DFT results

rev-vdW-DF2 predicts that the reaction TiBr4(g) + 13/2 [Al(CH3)2Cl]2(g) + 13/2 H2(g) → Al3Ti(s) + 26/3 Al(CH3)3(g) + 4/3 AlBr3(g) + 13 HCl(g) (remark: this method missed its lab check, putting depositions too far uphill) has an electronic energy change of the reaction, ΔE of 23.16 eV, a Gibbs free energy change at 200 °C for gaseous reactants and products each at 1 bar of 15.55 eV, a Gibbs free energy change at 300 °C for gaseous reactants and products each at 1 bar of 14.07 eV and a Gibbs free energy change at 400 °C for gaseous reactants and products each at 1 bar of 12.62 eV.
rev-vdW-DF2 predicts that the reaction 5 Nb(CH3)3Cl2(g) + 3/2 Si2Cl6(g) + 17 H2(g) → Nb5Si3(s) + 15 CH4(g) + 19 HCl(g) (remark: this method missed its lab check, putting depositions too far uphill) has an electronic energy change of the reaction, ΔE of -5.18 eV, a Gibbs free energy change at 200 °C for gaseous reactants and products each at 1 bar of -9.79 eV, a Gibbs free energy change at 300 °C for gaseous reactants and products each at 1 bar of -10.99 eV and a Gibbs free energy change at 400 °C for gaseous reactants and products each at 1 bar of -12.12 eV.